Calculated properties

elementary step (CH3)2NNH2* + * → CH3N(CH2)NH2* + H* on Ru(0001) by RPBE//rev-vdW-DF2 → activation barrier relative to the adsorbed reactant 0.70 eV, transition-state energy relative to the gas-phase reactant 0.21 eV
dissociation of adsorbed TiF4 into TiF3* and F* on Al-terminated Al3Ti(110) by r2SCAN+rVV10//rev-vdW-DF2 (remark: the same calculation in rev-vdW-DF2 missed its lab check) → activation barrier relative to the adsorbed reactant 1.17 eV, transition-state energy relative to the gas-phase reactant -1.52 eV
formation of cyclo[C(CH3)CH2CH2CHCH]* and H* from cyclo[C(CH3)CH2CH2CH2CH]* on the Al3Sc(111) facet with Al/Sc termination by r2SCAN+rVV10//rev-vdW-DF2 (remark: the same calculation in rev-vdW-DF2 missed its lab check) → activation barrier relative to the adsorbed reactant 0.69 eV, transition-state energy relative to the gas-phase reactant 0.02 eV
reaction Al(CH2CHCH2)(N(CH3)2)* → Al(N(CH3)2)* + CH2CHCH2* on Al/Ni-terminated NiAl(110) by r2SCAN+rVV10//rev-vdW-DF2 (remark: the same calculation in rev-vdW-DF2 missed its lab check) → activation barrier relative to the adsorbed reactant 0.82 eV
reaction Cu(acac)2* → Cu(acac)* + acac* on Al-terminated θ-CuAl2(001), acac: acetylacetonate by r2SCAN+rVV10//rev-vdW-DF2 (remark: the same calculation in rev-vdW-DF2 missed its lab check; a bond is so stretched that an adsorbate may be little more than its pieces; the saddle has no imaginary mode on a rigid slab; the surface itself rearranges; it probably has a faster way to split) → activation barrier relative to the adsorbed reactant 0.31 eV
elementary step MoOBr2* + * → MoBr2* + O* on Mo(110) by rev-vdW-DF2 (remark: this method missed its lab check; the saddle has no imaginary mode on a rigid slab; the barrier may be too low, as DFT didn't follow the whole path) → activation barrier relative to the adsorbed reactant 0.00 eV
elementary step CH3CH2CH2CH* + * → CH3CH2CH2C* + H* on Ir(111) by rev-vdW-DF2 (remark: this method missed its lab check; the saddle is mainly another motion than the bond's breaking) → activation barrier relative to the adsorbed reactant 0.11 eV
dissociation of adsorbed SiI4 into SiI3* and I* on Si-terminated CoSi2(111) by RPBE//rev-vdW-DF2 (remark: the reactant is unbound in this method, so this means little) → activation barrier relative to the adsorbed reactant 0.37 eV
the reaction Ta((CH3)3CN)(N(CH3)2)* → Ta(N(CH3)2)* + (CH3)3CN* on Al-terminated Al3Ta(110) by RPBE//rev-vdW-DF2 → activation barrier relative to the adsorbed reactant 1.73 eV
SiCl4(ad) → SiCl3(ad) + Cl(ad) on Ni/Si-terminated NiSi(111) precovered with 2.6 × 10¹⁴ Si atoms/cm², slab area 1.16 × 10⁻¹⁴ cm² per cell by rev-vdW-DF2 (remark: this method missed its lab check on clean surfaces' barriers) → activation barrier relative to the adsorbed reactant 0.63 eV, transition-state energy relative to the gas-phase reactant 0.22 eV
bond scission in CH3OH* giving CH3* and OH* on C49-TiSi2(021) terminated by Si atoms (lattice constants a < c < b) by optB88-vdW//rev-vdW-DF2 (remark: the same calculation in rev-vdW-DF2 missed its lab check; a structure isn't fully relaxed; a lower path, on which other bonds change too, may exist) → activation barrier relative to the adsorbed reactant 0.63 eV, transition-state energy relative to the gas-phase reactant 0.11 eV
SiIOCH(CH2N(CH3)2)(CH3)_ad → SiOCH(CH2N(CH3)2)(CH3)_ad + I_ad on NiSi2(111) (Si termination) by rev-vdW-DF2 (remark: this method missed its lab check; close to its periodic image, so may depend on the cell's size) → activation barrier relative to the adsorbed reactant 0.03 eV
the reaction MoO(NH2)Cl2* → MoO(NH)Cl2* + H* on Mo/N-terminated β-Mo2N(001) by r2SCAN+rVV10//rev-vdW-DF2 (remark: the same calculation in rev-vdW-DF2 missed its lab check) → activation barrier relative to the adsorbed reactant 1.46 eV
CH3O* -> CH3* + O* on RhSi(011) with the MnP structure, Si-terminated, in the b < a < c setting by optB88-vdW//rev-vdW-DF2 (remark: the same calculation in rev-vdW-DF2 missed its lab check) → activation barrier relative to the adsorbed reactant 2.25 eV
the reaction Ti(N(CH3)2)2NCl* → Ti(N(CH3)2)2N* + Cl* on N/Ti-terminated TiN(100) by r2SCAN+rVV10//rev-vdW-DF2 (remark: the same calculation in rev-vdW-DF2 missed its lab check) → activation barrier relative to the adsorbed reactant 0.95 eV
dissociation of adsorbed CH2CCH into CHCCH* and H* on Al-terminated RuAl(100) by r2SCAN+rVV10//rev-vdW-DF2 (remark: the same calculation in rev-vdW-DF2 missed its lab check) → activation barrier relative to the adsorbed reactant 1.50 eV